the Ru monomer on Cu(100) with a quarter of the first-layer atoms replaced by Pd was studied in DFT (PBEsol) (remark: the same calculation in r2SCAN+rVV10 missed its lab check on metal adatoms; the added element's arrangement is assumed), where its energy change on adsorbing an isolated atom on the surface (negative if bound) equals -4.418 eV.
Within r²SCAN+rVV10, the Ru monomer on W(110) with a quarter of the first-layer atoms replaced by Ga (remark: this method missed its lab check on metal adatoms; the added element's arrangement is assumed) is found to have an energy change on adsorbing an isolated atom on the surface (negative if bound) of -6.067 eV.